wurtzite beryllium monoxide, O-site Si; r2SCAN (remark: this charge state isn't settled); Bader charge of the Si atom in charge state +6: 3.33 e; Bader charge of the Si atom in charge state +4: 1.73 e; Bader charge of the Si atom in charge state +1: -0.79 e; Bader charge of the Si atom in charge state 0: -1.47 e; Bader charge of the Si atom in charge state -1: -2.19 e; Bader charge of the Si atom in charge state -2: -2.89 e
zinc blende aluminium antimonide, Al-site Si; r2SCAN+rVV10 (remark: this charge state isn't settled); Bader charge of the Si atom in charge state +1: 0.21 e; Bader charge of the Si atom in charge state -1: 0.10 e
ferroelectric lithium metaniobate, Li-site Si; r2SCAN; Bader charge of the Si atom in charge state +3: 3.32 e
cubic aluminium arsenide, Si interstitial defect; r2SCAN (remark: the guest may have taken a host atom's site); Bader charge of the Si atom in charge state +4: 1.15 e
Si on Mo's site in a stack of amorphous Al2O3 between Mo(110) electrodes, interface 1, electrode-side interfacial plane, coordination 3 Al + 10 Mo, 8.9×10^13 cm^-2; PBEsol (remark: one site in one model); net Bader charge of the Si atom: -0.63 e
amorphous SiO2 (1.4 free OH per nm²), top Si atom (originally bonded to 4 O) carrying 2 acac (the surface has 2 H on its O atoms), 1.45 nm² surface cell; r2SCAN+rVV10 (remark: another bridge of the slab opens too; one patch of a glass that a learned potential made; the site is in a strained three-membered ring; the surface is metastable, as it has a lower form); Bader charge on Si: 3.36 e; total Bader charge on the ligands: -1.64 e; distance the Si atom is displaced outwards: 1.83 angstrom; minimum bond length of the Si atom to the surface: 1.70 angstrom; number of remaining Si–surface bonds: 2
clean AlN(11-20), reaction Si (adatom) + Al (top layer) → Si (top layer) + Al (adatom) (incorporation of an adatom), 1.07 nm² cell; r2SCAN+rVV10 (remark: includes a rearrangement of the surface); Bader charge of the Si atom (in the top layer): 1.80 e
corundum-type gallium sesquioxide, O-site Si; r2SCAN (remark: may be far off, from a poor partition); Bader charge of the Si atom in charge state +6: 3.32 e; Bader charge of the Si atom in charge state +4: 2.93 e; Bader charge of the Si atom in charge state +2: 1.43 e; Bader charge of the Si atom in charge state 0: 0.95 e; Bader charge of the Si atom in charge state -2: 0.66 e